| crystal | symmetry | system | theory | result |
|---|---|---|---|---|
| tetragonal Ru2WV3 | P4/mmm, no. 123 | - | PET-OMAD-S (machine-learned potential) | enthalpy of formation -0.23 eV/atom |
| monoclinic AlGaS2Se | Cm, no. 8 | - | GW (G0W0@HSE06) | calculated VBM–CBM gap 3.63 eV |
| orthorhombic CuVNb2 | Ama2, no. 40 | - | PBEsol | density of electronic states g(E) within roughly 0.2 eV on either side of the Fermi level 1.367 states/eV per atom; spin polarization around the Fermi energy 8.05 %; max. atomic spin moment ms 0.407 μ_B |
| V3Zn6Al2Ga | C2/m | -0.75% biaxial strain in the (001) plane | r2SCAN | density of electronic states g(E) within roughly 0.4 eV on either side of the Fermi level 0.327 states/eV per atom; ΔE vs. the undeformed cell 1.404 meV per atom; average in-plane normal stress (+ tensile, − compressive) -2.282 GPa |